Simulation summary

Formula; Case; Method; Remark; Core-level Ti 2p3/2 binding energy (from the vacuum level of the adsorbate-free surface, calibrated to one measured line) [eV]
chlorinated rutile TiO2(110), with 2.6 terminal Cl and 2.6 bridging Cl per nm²; "surface Ti atom (bonded to 5 O, and to F of the adsorbate; 2.4 Å below the adsorbate-free surface's top heavy atom) beside reacted F2 (split into 2 × F (on Ti)), adsorption density 0.87 nm⁻²"; PBEsol ΔSCF on r2SCAN+rVV10 geometries; "its lab check passed, but had no case like this; its calibration, in a metal, may not carry over; other products may be lower; less sure for a transition metal in a compound"; 463.74